Calculated properties

Q: What does r²SCAN+rVV10 give for cubic Rb₂CaGeI₆ in Fm-3m, No. 225?
A: The highest NQR line (I) is 142 MHz.

Q: What does DFT (r2SCAN) give for tetragonal LaZrSn in I4/mmm, No. 139?
A: The nearest neighbours (Zr–Sn) is 3.09 Å and the nearest neighbours (La–Sn) is 3.32 Å.

Q: What does DFT (r2SCAN) give for orthorhombic ThNi in Pnma, No. 62?
A: The plasma frequency is 2.74 eV, the rms Fermi velocity is 2.81 ×10⁵ m/s, the resistivity times mean free path is 20.3 ×10⁻¹⁶ Ω m², the lowest plasma frequency is 2.38 eV, the highest plasma frequency is 2.94 eV and the resistivity times mean free path along best axis is 17.6 ×10⁻¹⁶ Ω m².

Task: estimate the DFT (r2SCAN) result for hexagonal Mg₃Pd₂AgIn₃ in P-62m, No. 189.
Answer: electrons per atom (filled shells, In 5p) 2.7 and band centre from the Fermi level (filled shells, In 5p) -3.06 eV

Q: What does DFT (r2SCAN) give for SrMn2B6 in Immm?
A: The energy of formation is -0.40 eV per atom.

Q: What does DFT (r2SCAN) give for monoclinic CaGe(BO₃)₂ in C2/c, No. 15?
A: The electron mass (at 2° from the normal to the bc plane) is 0.54 m_e, the electron mass (along b) is 0.72 m_e and the electron mass (at 2° from c) is 0.98 m_e.

Task: estimate the DFT (r2SCAN) result for tetragonal ScHfAu in P4mm, No. 99.
Answer: electrons outside the atoms per formula unit 0.08

Q: What does DFT (r2SCAN) give for orthorhombic Sc₂ZrCu₄Ge₄ in Immm, No. 71?
A: The unscreened plasma energy of free electrons is 3.21 eV, the least unscreened plasma energy over polarisations is 2.53 eV, the lowest plasmon is 16.40 eV, the sunlight absorbed by an opaque piece is 48 %, the daylight through a 10 nm film is 20 % and the width of hyperbolic range is 0.00 eV.